With SCAN, we obtain for HfGe2SiO8 (C2/m, #12) (lattice parameters set to HfTi2SiO8 values) a calculated energy band gap of 2.46 eV.
With DFT-PBEsol, we obtain for ZrSiO4 (I41/a, #88) (lattice parameters set to ZrGeO4 values) a calculated energy band gap of 3.96 eV. When unstrained ZrSiO4 (body-centred tetragonal, I41/amd) is measured, the band gap is 6.5 eV (approximate experimental value).